Crystal; Symmetry; Method; d ln M/d ln V; Bulk modulus (K) [GPa]; experiment
W2Co3Rh3; P-6m2; r²SCAN; 2.23; 263; -
tetragonal V2FeB2; P4/mbm, #127; r²SCAN; 1.73; 261; -
Ti3MnCo4; R-3m; r²SCAN; 1.23; 164; -
tetragonal Zr5Mn4Ni; P4/mmm, #123; r²SCAN; 0.84; 91.3; -
cubic Ba2ScZrO6; Fm-3m, #225; r²SCAN; 0.37; 141; -
tetragonal V4WCr5; P4/mmm, #123; r²SCAN; 5.24; 161; -
tetragonal FePt4; I4/m, #87; r²SCAN; 0.40; 246; -
tetragonal Mn3Pt; I4/mmm, #139; r²SCAN; 0.59; 123; Mn3Pt (Pm-3m): bulk modulus = 111 GPa
hexagonal GdRh5; P6/mmm, #191; r²SCAN; 0.18; 194; -
monoclinic Sr2Cu; C2/m, #12; r²SCAN+rVV10; -0.39; 15.8; -
CuSeO4·5H2O; P-1; r²SCAN+rVV10; 0.01; 36.4; -
monoclinic Ba3Fe2Ge4O14; C2, #5; r²SCAN+U; 0.08; 88.5; -
tetragonal GeV4Se8; I-4m2, #119; r²SCAN; 0.31; 57.6; -
Mn2FeGa; Fm-3m; r²SCAN; 0.84; 108; -
SnTaV2O8; Cmmm; r²SCAN+U; 0.56; 232; -
orthorhombic VCrRhIr; Pmmm, #47; r²SCAN; 1.52; 241; -
tetragonal MnCo5Al4; P4/mmm, #123; r²SCAN; 1.82; 183; -
CrMnAs2; Pnnm; r²SCAN; 0.85; 76.8; -
orthorhombic GdFeC2; Amm2, #38; r²SCAN; 0.38; 139; -
rhombohedral Y3MnAu5; R-3, #148; r²SCAN; 0.25; 99.1; -
monoclinic SrLa3Fe4O12; Pm, #6; r²SCAN+U; 0.15; 170; -
Ag3Cu4F12; I4/mmm; r²SCAN; -0.05; 91.5; -
tetragonal Ti2ZnSb3; P-4m2, #115; r²SCAN; 11.6; 93.1; -
monoclinic Y8Cu2S; C2/m, #12; r²SCAN; -0.34; 50.2; -